First-principles data

Q: What does r2SCAN+rVV10 give for AgCdInSe$_3$ (I$\bar{4}$2d, tetragonal) (temperature: 300)?
A: The largest eigenvalue of κ$_{lat}$ (r2SCAN, phonon BTE, T = 300 K) is 0.81 W/m·K, the directionally averaged lattice thermal conductivity κ$_l$ at 300 K for a monoisotopic composition (Peierls–Boltzmann equation, r2SCAN) is 0.80 W/m·K, the four-phonon contribution to the total scattering rate of heat-carrying phonons at 300 K (BTE, r2SCAN) is 37.6 %, the Λ$_{50}$ at 300 K (phonon BTE, r2SCAN) is 14.3 nm, the phononic thermal conductivity κ$_{ph}$ parallel to the crystallographic a axis at 300 K from the BTE at the r2SCAN level is 0.81 W/m·K and the component of the lattice thermal conductivity tensor along b at 300 K (DFT-r2SCAN, BTE) is 0.81 W/m·K.

Task: estimate the r2SCAN meta-GGA result for LiGe$_3$SbTe$_5$ (R3m, rhombohedral).
Answer: largest eigenvalue of κ$_{lat}$ (r2SCAN, phonon BTE, T = 300 K) 1.11 W/m·K

Q: What does r2SCAN meta-GGA give for Zn3GaAlO6 (R3m)?
A: The largest eigenvalue of κ$_{lat}$ (r2SCAN, phonon BTE, T = 300 K) is 15.93 W/m·K.

Q: What does r2SCAN meta-GGA give for LaSiTe$_3$ (P2$_1$/c, monoclinic)?
A: The largest eigenvalue of κ$_{lat}$ (r2SCAN, phonon BTE, T = 300 K) is 0.99 W/m·K and the r2SCAN gain in phonon thermal conductivity at 300 K with all elements monoisotopic is 0.96 %.

Q: What does r2SCAN meta-GGA give for Hf$_3$SnO$_8$ (P1, triclinic) (temperature: 300)?
A: The largest eigenvalue of κ$_{lat}$ (r2SCAN, phonon BTE, T = 300 K) is 7.35 W/m·K, the directionally averaged lattice thermal conductivity κ$_l$ at 300 K for a monoisotopic composition (Peierls–Boltzmann equation, r2SCAN) is 6.82 W/m·K, the four-phonon contribution to the total scattering rate of heat-carrying phonons at 300 K (BTE, r2SCAN) is 3.8 %, the Λ$_{50}$ at 300 K (phonon BTE, r2SCAN) is 44.3 nm, the phononic thermal conductivity κ$_{ph}$ parallel to the crystallographic a axis at 300 K from the BTE at the r2SCAN level is 7.31 W/m·K and the component of the lattice thermal conductivity tensor along b at 300 K (DFT-r2SCAN, BTE) is 7.18 W/m·K.

Task: estimate the r2SCAN meta-GGA result for La6WO12 (R-3).
Answer: largest eigenvalue of κ$_{lat}$ (r2SCAN, phonon BTE, T = 300 K) 4.01 W/m·K

Task: estimate the r2SCAN meta-GGA result for Hf$_2$TiO$_6$ (P4$_2$/mnm, tetragonal).
Answer: largest eigenvalue of κ$_{lat}$ (r2SCAN, phonon BTE, T = 300 K) 8.26 W/m·K

Q: What does r2SCAN meta-GGA give for ordered In$_{0.75}$Ga$_{0.25}$N (Cm, monoclinic)?
A: The largest eigenvalue of κ$_{lat}$ (r2SCAN, phonon BTE, T = 300 K) is 63.10 W/m·K.